## In0.375Al0.625P/Zn0.375Mg0.625S0.5Se0.5 on Ge(110)
HSE06 + SOC results
valence band offset (first layer relative to the second layer): 1.03 eV
calculated band gap Eg of the first layer: 2.19 eV
calculated band gap Eg of the second layer: 3.37 eV

## IrSi in contact with InP(100)
r2SCAN results
specific interface energy γi: 1.18 J/m2